- Na2AlGaSe4 (I-4): r2SCAN-L mixing enthalpy with respect to I-42d NaAlSe2 and I-42d NaGaSe2 0.331 meV atom⁻¹